Computed values

PET-OMat-S (machine-learned potential) predicts that intermetallic Ni2CuAl (P4/mmm) (remark: without LO-TO splitting) has a top zone-centre optical mode of 320 cm-1.

OFR2 gives intermetallic MnCo2In (Fm-3m) (lattice parameters set to MnCo2Al values) a total magnetic moment per atom of 1.04 μB per atom.

LDA predicts that ordered MnTe0.375Se0.625 (Cm) (remark: not the ground state) has a total magnetic moment per atom of 1.44 μB per atom.

PBEsol gives ordered Hg0.25Zn0.75S (P3m1) ((0001) in-plane biaxial strain of -2%) a reciprocal of the direction-averaged inverse hole effective mass of 0.400 m₀, a strain-induced change in total energy of 6.720 meV atom⁻¹ and an average in-plane normal stress (+ tensile, − compressive) of -2.663 GPa.

LDA predicts that CGe5Si4SnZr (R3) has a mean density of states in a window of roughly ±0.4 eV centred on EF of 0.465 states/eV per atom.

SevenNet-l3i5 (machine-learned potential) predicts that Sr2Au2TiSe5 (C2/m) has a modulus of rigidity (Hill average) of 19.99 GPa, a Hill-averaged Young's modulus of 53.33 GPa, a Poisson's ratio νH in the Hill approximation of 0.334, a polycrystalline longitudinal sound velocity of 3.433 km/s, a transverse acoustic velocity vT in polycrystalline form of 1.714 km/s and an elastic Debye temperature θD of 196.6 K.

PBEsol predicts that Sr2Au2Bi (Cmmm) has a formation energy of -0.79 eV per atom.

PBEsol predicts that UCo2Ge2 (I4/mmm) (+0.8% biaxial strain in the (001) plane) has a total magnetic moment per atom of 0.55 μB per atom.

MACE-MPA-0 (machine-learned potential) predicts that Pt2Ni3Sn4 (P3m1) has a modulus of rigidity (Hill average) of 44.86 GPa, a Hill-averaged Young's modulus of 119.3 GPa, an elastic stiffness constant C11 of 179.9 GPa, an elastic stiffness constant C12 of 105.6 GPa, an elastic stiffness constant C13 of 69.91 GPa and an elastic stiffness constant C33 of 199.7 GPa.

CAM-B3LYP gives AuFSrTe (P4/nmm) a calculated smallest direct gap of 3.968 eV.

r²SCAN gives high-temperature La2O6W ((001) in-plane biaxial strain of -0.75%) a lowest q = 0 optical phonon frequency ν_opt (minus sign if imaginary) of 41.18 cm-1, a direction-averaged optical dielectric constant of 4.324 and an orientationally averaged refractive index in the long-wavelength limit of 2.079.

PET-OMat-S (machine-learned potential) gives Cs2Hg2Te3 (cesium mercury telluride) (C2/m) (remark: without LO-TO splitting) a top zone-centre optical mode of 129 cm-1.

PET-OMat-S (machine-learned potential) predicts that CaFe2C2 (I4/mmm) has an elastic stiffness constant C44 of 28.89 GPa, a Poisson's ratio νH in the Hill approximation of 0.253, a polycrystalline longitudinal sound velocity of 6.388 km/s, a transverse acoustic velocity vT in polycrystalline form of 3.671 km/s and an elastic Debye temperature θD of 532.6 K.

r²SCAN predicts that BeCuGaSe3 (beryllium copper gallium selenide) (Cc) ((001) in-plane biaxial strain of -0.5%) has an electron band mass of 0.16 m₀.

r²SCAN predicts that AgGeInS4 (I-4) has a volume of 24.7 Å3/atom.

WC gives intermetallic CeAu2Ga2 (I4/mmm) a total magnetic moment per atom of 0.16 μB per atom.

PBEsol predicts that intermetallic CrMn2Pd (Fm-3m) (remark: doubtful: the cell is unstable against strain in DFT) has an elastic stiffness constant C11 of 74.07 GPa, an elastic stiffness constant C12 of 130.9 GPa and an elastic stiffness constant C44 of 82.31 GPa.

r²SCAN predicts that MgTl2P2 (magnesium thallium phosphide) (P63/mmc) has a mean density of states in a window of roughly ±0.2 eV centred on EF of 0.162 states/eV per atom, a modulus of rigidity (Hill average) of 23.73 GPa, a Hill-averaged Young's modulus of 61.67 GPa, an elastic stiffness constant C11 of 91.29 GPa, an elastic stiffness constant C12 of 32.08 GPa and an elastic stiffness constant C13 of 26.45 GPa.

PBEsol predicts that intermetallic TiNi2 (Immm) has a mean density of states in a window of roughly ±0.2 eV centred on EF of 0.665 states/eV per atom and a mean magnitude of the group velocity on the Fermi surface of 3.120 10⁵ m/s.

SevenNet-l3i5 (machine-learned potential) gives AgCuGeS3 (Cm) (under biaxial strain of -2.25% in the (001) plane, other dimensions fixed) a strain-induced change in total energy of 9.170 meV atom⁻¹ and an average in-plane normal stress (+ tensile, − compressive) of -3.317 GPa.

MS1 gives RbFeF6 (R-3) (remark: doubtful) an electron band mass of 7.00 m₀.

AM05 gives NbRu3O8 (C2/m) (at 10 GPa) a calculated bandgap of 0.00 eV.

HSE06 predicts that La4InGa3O12 (lanthanum indium gallium oxide) (P-1) has a calculated smallest direct gap of 5.110 eV, a modulus of rigidity (Hill average) of 78.41 GPa, a Hill-averaged Young's modulus of 204.0 GPa, a Poisson's ratio νH in the Hill approximation of 0.301, a polycrystalline longitudinal sound velocity of 6.190 km/s and a transverse acoustic velocity vT in polycrystalline form of 3.305 km/s.

LDA gives strontium orthogermanate (Ama2) an electron band mass of 0.37 m₀.

HSE06 gives NaRuO3 (P21/c) (remark: doubtful) a calculated bandgap of 0.46 eV.

PBEsol gives hexagonal LiO (P63/mmc) (-0.75% uniaxial strain along [1-100]) a strong-absorption onset (α = 10 μm⁻¹) of 4.152 eV, a reflectance at 589 nm of 10.97 %, a refractive index n (λ = 589 nm) of 1.990, an optical extinction coefficient at a wavelength of 589 nm of 0.035, a refractive index n (λ = 193 nm) of 1.828 and an optical extinction coefficient at a wavelength of 193 nm of 0.016.

HSE06 gives scheelite zirconium germanate ((001) in-plane biaxial strain of -0.5%) a calculated smallest direct gap of 6.081 eV, a strain-induced change in total energy of 0.893 meV atom⁻¹ and an average in-plane normal stress (+ tensile, − compressive) of -2.497 GPa.

r²SCAN gives intermetallic Ta3Co4Ag (P3m1) (remark: doubtful: it includes the strain energy of another functional's geometry) a formation energy of 0.34 eV per atom.

r²SCAN predicts that TiV2Cu (P4mm) has a crystallographic density Dx of 6.427 g/cm^3, an average nearest-neighbor distance ⟨dNN⟩ of 2.581 Å, an a-axis lattice constant of 3.063 Å, a c-axis lattice parameter of 5.874 Å and a V-site bond length averaged over the 14 nearest neighbours of 2.772 Å.

PBEsol+DMFT gives LaNiO3 (lanthanum nickel oxide) (R-3c) a max. long-lived d moment (PM state) of 0.549 Bohr magnetons, a maximum instantaneous local moment of a d shell of 1.345 Bohr magnetons and a quasiparticle mass enhancement of 2.653.

MACE-MPA-0 (machine-learned potential) predicts that intermetallic Sc5NbRu8In2 (P2/m) (remark: without LO-TO splitting) has a top zone-centre optical mode of 239 cm-1.

r2SCAN+SOC gives AlBi2In5P4 (P3m1) a formation energy of -0.22 eV per atom.